Calculated properties

Na3H2I [Immm] by PBEsol -> theoretical band gap 3.44 eV
hexagonal ordered Hf0.5Ti0.5N [P63/mmc] by PBEsol -> theoretical band gap 0.00 eV
Au3SbBi2, (100) surface slab, ~14 Å slab cut parallel to {11-20} of the hexagonal parent structure, with Sn occupying the outermost Bi sites by HSE06 -> theoretical band gap 0.00 eV
trigonal SnZnSSe [P3m1], freestanding sheet, 3-layer by HISS -> theoretical band gap 1.37 eV
Gd2S3-type yttria [Pnma] by WC -> theoretical band gap 2.69 eV [measured: Y2O3 (Ia-3): band gap 5.6 eV (approximate)]
tetragonal Mg-Sc-Ag compound MgSc4Ag [P4/mmm], (110) facet, d_slab = 9.2 Å by HSE12 -> theoretical band gap 0.00 eV
trigonal NaLi2LaP2 (sodium lithium lanthanum phosphide) [P-3m1], (11-20) facet, d_slab = 10.7 Å by BLYP+D3 -> theoretical band gap 1.07 eV
monoclinic Pd-Ag compound Pd5Ag7 [C2/m], (100) facet, d_slab = 19.3 Å by optPBE-vdW -> theoretical band gap 0.00 eV
orthorhombic Ag2SbS3 [Imm2], (010) facet, d_slab = 11.8 Å by HSE06 (remark: doubtful: the cell's symmetry or starting geometry may have kept it from a lower structure) -> theoretical band gap 0.00 eV
monoclinic OsBiSe (osmium bismuth selenide) [P21/c] by PBEsol -> theoretical band gap 0.51 eV
hexagonal Zr-Ni-Cu-Al compound Zr3NiCu2Al3 [P-62m], (10-10) facet, d_slab = 16.9 Å by LDA -> theoretical band gap 0.00 eV
tetragonal Nb2TiGe2 (niobium titanium germanide) [P4/mbm] by PBEsol -> theoretical band gap 0.00 eV